Simulation summary

InGaS2 in P-6m2, neutral Ga-on-In antisite, 32-atom cell, from the pure elements; PBE+D3(BJ); E_form -0.29 eV